Relaxed structures from a DFT study of interstitial O near the interface of Al2O3 on 4H-SiC(0001)

They can include metastable forms and reference structures, such as a clean host or a free molecule. Learned potentials proposed many of the starting structures, and made any amorphous part.

A periodic cell (Al100C150H8O163Si150, charge -1, net moment 1 μB), relaxed in HSE06:
571
Lattice="10.6706 11.0892 0 -11.5242 11.0892 0 0.2194 0.2714 24.2736" pbc="T T T"
C -3.357 11.876 0.13
C 7.727 11.872 0.13
C 0.027 0.05 0.158
C -0.792 3.07 0.201
C -3.796 3.742 0.224
C -4.623 6.649 0.232
C 0.426 8.201 0.208
C -5.521 9.619 0.186
C 5.566 9.613 0.204
C -1.21 14.16 0.235
C -4.227 14.821 0.222
C -7.254 15.517 0.184
C 3.845 15.516 0.193
C -5.058 17.729 0.245
C -0.018 19.272 0.203
C -7.678 7.505 0.262
C 3.412 7.51 0.298
C -2.429 8.906 0.255
C -8.528 10.463 0.256
C 2.577 10.472 0.288
C -0.381 11.17 0.298
C -6.364 12.595 0.32
C 4.735 12.596 0.332
C -2.893 19.967 0.299
C 2.204 2.324 0.352
C 1.275 5.221 0.354
C -1.651 5.971 0.428
C 1.778 13.415 0.382
C 0.856 16.306 0.38
C -2.081 17.049 0.44
Si 0.439 1.803 0.811
Si -2.507 2.506 0.788
Si -6.369 6.181 0.769
Si 4.721 6.179 0.781
Si -4.214 8.394 0.795
Si 6.866 8.383 0.831
Si -10.252 9.884 0.839
Si 8.987 10.659 0.832
Si -5.051 11.345 0.808
Si 6.043 11.34 0.816
Si -2.929 13.6 0.799
Si -3.378 5.441 0.91
Si 1.687 7.002 0.868
Si -7.191 9.199 0.893
Si 3.904 9.2 0.922
Si 0.864 9.89 0.89
Si -2.108 10.672 0.862
Si 0.022 12.92 0.891
Si -5.932 14.347 0.851
Si 5.171 14.349 0.854
Si -3.808 16.523 0.914
Si 1.26 18.092 0.855
Si 2.62 4.04 0.992
Si -0.406 4.724 1.04
Si -1.194 7.691 0.986
Si -8.051 12.145 0.974
Si 3.052 12.152 0.999
Si 2.2 15.131 1.016
Si -1.633 18.772 1.002
Si -0.829 15.817 1.063
C 0.476 1.777 2.731
C -2.508 2.511 2.722
C -6.371 6.218 2.708
C 4.721 6.214 2.718
C -4.201 8.431 2.715
C 6.883 8.423 2.741
C -10.202 9.916 2.747
C 9.012 10.654 2.742
C -5.065 11.378 2.727
C 6.03 11.375 2.735
C -2.934 13.602 2.731
C 2.604 4.012 2.84
C -3.375 5.464 2.794
C 1.736 6.955 2.776
C -1.226 7.697 2.843
C -7.22 9.197 2.769
C 3.877 9.196 2.795
C 0.905 9.915 2.782
C -2.084 10.659 2.76
C -8.064 12.135 2.82
C 3.037 12.139 2.841
C 0.056 12.883 2.786
C -5.933 14.348 2.756
C 5.168 14.35 2.759
C -3.804 16.548 2.799
C 1.315 18.047 2.768
C -0.391 4.727 2.874
C 2.184 15.104 2.86
C -0.814 15.82 2.893
C -1.653 18.779 2.856
Si -1.238 1.287 3.376
Si 0.896 3.488 3.436
Si -2.111 4.223 3.427
Si -5.089 4.989 3.39
Si 3.032 5.746 3.415
Si -2.947 7.196 3.407
Si -5.923 7.942 3.354
Si 5.169 7.936 3.375
Si -8.926 8.685 3.394
Si 2.175 8.68 3.416
Si -0.807 9.431 3.419
Si -3.79 10.155 3.377
Si 7.307 10.151 3.378
Si -6.765 10.901 3.407
Si 4.335 10.901 3.424
Si -9.784 11.633 3.396
Si 1.321 11.637 3.425
Si -1.663 12.384 3.397
Si -4.642 13.108 3.367
Si 6.457 13.107 3.367
Si -7.625 13.866 3.428
Si 3.479 13.87 3.443
Si -2.537 15.314 3.438
Si -5.519 16.075 3.393
Si 2.611 16.842 3.415
Si -3.376 18.282 3.416
Si -1.236 20.52 3.408
Si 0.049 6.464 3.457
Si 0.476 14.591 3.467
Si -0.373 17.558 3.463
C -1.233 1.293 5.283
C 0.903 3.496 5.318
C -2.097 4.237 5.314
C 3.035 5.733 5.308
C 0.05 6.462 5.333
C -2.946 7.205 5.298
C -5.927 7.944 5.266
C 5.167 7.94 5.281
C 2.181 8.678 5.308
C -0.804 9.432 5.306
C -3.793 10.157 5.277
C 7.305 10.155 5.28
C -6.777 10.901 5.294
C 4.321 10.9 5.309
C -9.773 11.637 5.291
C 1.328 11.637 5.312
C -1.659 12.385 5.297
C -4.648 13.113 5.275
C 6.45 13.112 5.276
C -7.63 13.859 5.312
C 3.471 13.861 5.324
C 0.481 14.592 5.341
C -2.523 15.328 5.322
C -5.512 16.079 5.291
C 5.587 16.081 5.288
C 2.612 16.827 5.308
C -0.372 17.554 5.338
C -3.373 18.291 5.305
C 1.753 19.772 5.293
C -1.231 20.522 5.299
Si 0.473 1.774 5.927
Si 2.611 4.003 5.93
Si -0.383 4.732 5.936
Si -3.374 5.481 5.92
Si 4.742 6.223 5.927
Si 1.757 6.956 5.944
Si -1.237 7.704 5.925
Si -4.226 8.438 5.914
Si 6.872 8.435 5.92
Si -7.207 9.175 5.915
Si 3.891 9.172 5.928
Si 0.904 9.911 5.934
Si -2.091 10.659 5.917
Si 9.008 10.659 5.915
Si -5.071 11.389 5.91
Si 6.03 11.388 5.916
Si -8.064 12.13 5.917
Si 3.038 12.132 5.931
Si 0.049 12.866 5.94
Si -2.95 13.605 5.927
Si 8.149 13.603 5.921
Si -5.919 14.353 5.917
Si 5.183 14.355 5.92
Si 2.19 15.098 5.94
Si -0.809 15.826 5.947
Si -3.802 16.569 5.926
Si 4.319 17.317 5.922
Si 1.333 18.051 5.942
Si -1.663 18.795 5.926
Si 0.476 21.002 5.923
C 0.48 1.775 7.812
C 2.614 4.002 7.816
C -0.379 4.734 7.819
C -3.362 5.489 7.801
C 4.747 6.224 7.816
C 1.758 6.95 7.827
C -1.233 7.708 7.801
C -4.228 8.441 7.8
C 6.871 8.438 7.807
C -7.211 9.178 7.811
C 3.888 9.176 7.821
C 0.91 9.905 7.816
C -2.091 10.662 7.801
C 9.006 10.662 7.802
C -5.08 11.387 7.795
C 6.02 11.386 7.802
C -8.062 12.134 7.801
C 3.038 12.135 7.812
C 0.055 12.866 7.821
C -2.953 13.608 7.814
C 8.145 13.608 7.811
C -5.914 14.359 7.804
C 5.187 14.361 7.807
C 2.191 15.095 7.824
C -0.806 15.827 7.827
C -3.79 16.577 7.806
C 4.321 17.317 7.811
C 1.334 18.042 7.825
C -1.66 18.799 7.802
C 0.482 20.995 7.809
Si -0.814 3.001 8.43
Si -1.658 5.989 8.438
Si -4.638 6.715 8.448
Si 0.473 8.179 8.449
Si -2.521 8.935 8.433
Si 8.577 8.935 8.438
Si -8.489 10.416 8.449
Si -0.374 11.134 8.434
Si -3.386 11.88 8.437
Si 7.714 11.881 8.442
Si -6.35 12.631 8.419
Si 4.752 12.632 8.426
Si -9.334 13.367 8.443
Si -1.241 14.093 8.434
Si -7.199 15.586 8.437
Si 3.903 15.589 8.438
Si -2.085 17.079 8.442
Si 0.048 19.269 8.447
Si -0.801 22.222 8.432
Si 1.329 5.224 8.457
Si 3.463 7.451 8.456
Si -5.504 9.666 8.453
Si 5.597 9.662 8.46
Si 2.611 10.416 8.456
Si 1.768 13.369 8.45
Si -4.211 14.869 8.453
Si 6.889 14.87 8.453
Si 0.905 16.318 8.461
Si -5.065 17.801 8.455
Si 3.038 18.544 8.453
C -0.826 2.989 10.307
C -1.639 6.008 10.309
C -4.633 6.716 10.329
C 0.483 8.167 10.34
C -2.526 8.945 10.309
C 8.575 8.944 10.316
C -0.368 11.121 10.314
C -3.408 11.875 10.331
C 7.691 11.879 10.34
C -6.349 12.647 10.29
C 4.753 12.648 10.296
C -1.252 14.079 10.31
C -7.195 15.581 10.331
C 3.906 15.585 10.331
C -2.065 17.097 10.311
C -5.057 17.797 10.338
C 0.058 19.256 10.337
C -0.796 22.209 10.314
C 1.328 5.209 10.363
C 3.454 7.446 10.351
C -5.516 9.663 10.357
C 5.587 9.654 10.361
C -8.491 10.433 10.356
C 2.611 10.432 10.361
C -9.327 13.376 10.352
C 1.775 13.377 10.36
C -4.198 14.892 10.365
C 6.901 14.898 10.367
C 0.904 16.301 10.366
C 3.029 18.542 10.351
Si 0.473 1.766 10.898
Si 2.626 4.009 10.948
Si -0.411 4.728 10.931
Si 4.765 6.224 10.941
Si 0.907 9.884 10.95
Si -2.098 10.662 10.901
Si 9 10.663 10.91
Si 0.049 12.856 10.896
Si -2.967 13.596 10.892
Si 8.13 13.603 10.902
Si -5.897 14.361 10.911
Si 5.204 14.364 10.916
Si 2.205 15.101 10.948
Si -0.835 15.819 10.936
Si 4.339 17.318 10.937
Si -3.313 5.56 11.029
Si 1.75 6.924 10.969
Si -1.242 7.73 10.954
Si -4.225 8.433 10.987
Si 6.88 8.424 10.998
Si -7.223 9.177 10.957
Si 3.878 9.167 10.955
Si -5.124 11.39 10.975
Si 5.975 11.383 10.977
Si -8.036 12.166 10.958
Si 3.068 12.165 10.964
Si -3.734 16.638 11.032
Si 1.327 18.018 10.971
Si -1.663 18.818 10.958
Si 0.478 20.971 10.952
H 0.497 1.724 12.372
H 4.738 6.197 12.43
H 0.07 12.81 12.371
H 4.315 17.293 12.427
O -0.522 4.654 12.511
O -2.013 10.747 12.533
O 9.084 10.746 12.542
O -0.946 15.75 12.516
O 2.79 4.026 12.63
O -3.118 5.757 12.647
O 1.827 6.879 12.63
O -1.352 7.915 12.604
O -4.189 8.317 12.585
O 6.928 8.287 12.595
O -7.349 9.278 12.607
O 3.754 9.254 12.606
O 0.884 9.678 12.591
O -5.354 11.446 12.603
O 5.738 11.412 12.599
O -7.889 12.275 12.633
O 3.22 12.262 12.642
O -3.08 13.532 12.552
O 8.024 13.562 12.565
O -5.893 14.293 12.582
O 5.204 14.301 12.587
O 2.37 15.125 12.626
O 1.413 17.976 12.633
O -1.76 18.99 12.609
O 0.453 20.755 12.592
O -3.517 16.804 12.657
Al -2.985 7.457 13.54
Al 4.236 10.827 13.46
Al -6.861 10.852 13.487
Al -7.471 14.017 13.54
Al 3.622 14.034 13.56
Al -3.395 18.516 13.561
Al -1.69 4.071 13.675
Al 1.999 8.48 13.677
Al -0.919 9.445 13.682
Al -1.947 12.138 13.744
Al -4.601 13.454 13.743
Al -2.154 15.196 13.662
Al 1.607 19.615 13.685
Al -1.339 20.526 13.699
Al 9.149 12.126 13.769
Al 6.497 13.499 13.774
Al 2.13 16.536 13.931
Al 2.544 5.398 13.96
O -1.188 13.71 14.133
O -0.744 2.6 14.157
O -0.6 11.127 14.397
O 10.457 11.107 14.439
O -3.322 3.803 14.596
O -2.394 8.939 14.607
O 2.713 10.143 14.588
O -8.364 10.158 14.608
O -3.554 12.122 14.592
O 7.53 12.134 14.591
O -6.374 13.05 14.625
O -3.771 14.864 14.575
O -2.785 19.962 14.621
O 3.953 4.399 14.726
O 2.871 7.072 14.73
O 4.757 13.119 14.65
O 3.512 15.515 14.727
O 2.464 18.2 14.719
O 0.47 8.759 14.77
O 0.09 19.955 14.826
Al 1.103 11.07 14.882
O 1.608 12.778 14.881
O 0.846 15.645 14.949
O 1.277 4.511 15.002
O -1.29 5.233 15.021
Al -10.059 10.987 14.992
O -9.525 12.696 14.978
O -1.745 16.314 15.047
O -5.938 10.483 15.137
O 5.119 10.55 15.14
Al 0.287 13.899 15.055
Al 0.695 2.741 15.156
O -3.441 6.852 15.227
O -3.89 17.903 15.238
Al -3.076 5.185 15.703
Al -3.566 16.225 15.724
Al -4.407 11.2 15.775
Al 6.698 11.19 15.771
Al 0.149 5.477 16.006
Al -0.277 16.582 15.979
Al -7.267 9.634 16.072
Al 3.818 9.648 16.071
Al -2.934 8.415 16.215
Al -6.775 12.489 16.241
Al 4.358 12.472 16.235
Al -3.349 19.465 16.236
Al -7.05 15.509 16.411
Al 4.017 15.503 16.416
Al 2.855 7.182 16.488
Al 2.412 18.28 16.48
O 0.981 6.89 16.639
Al 0.383 8.623 16.595
O 0.594 10.69 16.619
O -0.55 13.484 16.637
O 0.563 17.988 16.578
O -0.209 2.366 16.698
O -5.259 15.484 16.746
Al -0.042 19.71 16.691
O -6.562 8.015 16.821
O 4.537 8.061 16.845
O 2.302 8.895 16.823
O 7.313 9.949 16.828
O -10.597 10.67 16.759
O 5.793 15.508 16.771
O -8.769 8.925 16.86
O -3.72 10.041 16.896
O -5.109 12.492 16.88
O 6.02 12.5 16.908
O -7.6 11.141 17.031
O 3.467 11.154 17.018
O -7.419 13.901 17.139
O 3.651 13.869 17.133
O -1.38 8.485 17.154
O -1.815 19.54 17.203
O -2.131 5.166 17.281
O 3.28 5.557 17.259
O -2.614 16.141 17.308
O 2.826 16.639 17.264
Al -0.177 12.042 17.576
O -0.061 15.802 17.638
O 0.374 4.692 17.665
O -3.803 7.487 17.705
Al -4.659 14.048 17.694
Al 6.358 14.097 17.735
O -4.215 18.512 17.723
Al 0.111 0.954 17.808
Al -1.058 3.595 17.777
Al -1.469 14.661 17.753
Al 1.931 10.44 17.866
Al -9.162 10.545 17.863
O -2.978 13.715 18.093
Al -5.47 7.796 18.205
Al 5.681 7.868 18.211
O 8.942 11.533 18.204
O -9.619 12.307 18.322
O 8.02 13.986 18.278
Al 1.908 5.187 18.416
Al -2.443 6.533 18.355
O 1.425 12.175 18.401
Al 1.475 16.246 18.425
Al -2.887 17.532 18.368
O 0.6 9.105 18.637
Al 7.318 10.441 18.634
O -1.419 11.218 18.551
Al 2.862 13.194 18.565
Al -8.195 13.264 18.589
O 0.214 19.875 18.622
Al -3.986 10.325 18.681
O -5.567 9.506 18.878
O 5.669 9.555 18.897
Al -1.19 9.121 18.981
Al -1.511 20.043 19.116
O -0.44 2.534 19.214
O 2.424 3.608 19.23
O -0.869 13.692 19.227
O 1.957 14.63 19.199
O 2.791 9.938 19.297
O -5.372 14.548 19.35
O -0.915 22.025 19.307
O -1.271 7.284 19.428
O -8.473 10.06 19.39
Al -2.361 12.547 19.402
O 5.652 14.594 19.392
O -1.707 18.232 19.45
O -5.72 6.478 19.517
O 5.371 6.492 19.519
O -4.138 11.913 19.549
O -6.904 12.276 19.48
O 4.137 12.289 19.501
Al 8.548 12.732 19.494
O -2.912 9.326 19.614
O 8.282 9.355 19.632
O 6.813 11.999 19.636
O -2.959 5.551 19.75
O 1.705 6.451 19.674
Al -6.825 10.457 19.683
Al 4.383 10.49 19.663
O 1.327 17.477 19.725
Al 1.798 8.44 19.844
O -3.405 16.534 19.756
Al 1.419 19.448 19.831
Al -5.07 16.207 19.944
Al -4.613 5.14 19.953
Al 1.051 2.823 20.093
Al 0.602 13.908 20.12
Al -5.589 13.129 20.446
O -7.614 8.182 20.532
Al 5.481 13.146 20.466
O 3.345 8.105 20.675
Al -1.657 6.315 20.917
Al -2.117 17.308 20.94
O -0.897 9.705 20.965
Al -6.652 6.902 21.064
Al 4.429 6.884 21.053
O 1.103 12.445 21.062
O -9.97 12.48 21.052
O -1.314 20.521 21.121
O 0.666 4.181 21.16
Al 10.691 11.253 21.247
O -1.895 12.246 21.206
O 9.13 12.229 21.179
O 0.263 15.233 21.213
Al 1.514 5.809 21.411
Al 8.476 9.115 21.448
Al -2.584 9.196 21.41
O -6.586 10.348 21.45
O 4.507 10.316 21.442
O 1.365 9.162 21.517
Al -0.356 11.348 21.507
Al 1.069 16.877 21.45
O 0.986 20.01 21.529
O 3.428 5.465 21.606
O -7.079 13.647 21.606
O 3.998 13.646 21.637
O 3.014 16.579 21.634
O -0.053 6.864 21.725
O -2.801 7.411 21.723
O -3.3 18.413 21.676
O -4.632 5.17 21.79
O -4.317 13.414 21.793
O 6.786 13.458 21.816
O -5.11 16.211 21.789
O -0.535 17.832 21.773
O -5.345 7.889 21.857
O 5.704 7.864 21.889
O -1.848 4.711 22.006
Al -8.066 9.33 22.032
O 7.258 10.334 21.992
O -3.831 10.365 21.976
O -2.293 15.73 22.022
Al 3.028 9.337 22.058
Al -8.523 12.535 22.108
Al 2.574 12.53 22.142
Al -3.256 12.03 22.384
Al 7.821 12.016 22.389
Al -3.436 3.973 22.532
Al -0.002 8.546 22.521
Al -5.349 9.601 22.493
Al 5.736 9.587 22.509
Al -3.886 15.027 22.526
Al -0.478 19.576 22.516
Al -4.198 6.797 22.578
Al -7.56 15.151 22.614
Al 3.512 15.157 22.635
Al -4.67 17.847 22.59
Al -0.257 4.207 22.712
Al -0.687 15.3 22.746
O -8.368 10.957 23.03
O -0.6 22.358 23.006
O -7.53 8.064 23.122
O -1.739 9.157 23.133
O 2.772 10.967 23.066
O 2.636 2.813 23.18
O 1.221 5.252 23.213
O 3.514 8.075 23.171
O -0.045 11.435 23.161
O 2.188 13.895 23.205
O 0.822 16.314 23.244
O -2.273 20.08 23.194
H -6.163 12.865 23.5
H 4.929 12.865 23.513
H -1.384 6.289 23.613
H -1.805 17.373 23.626
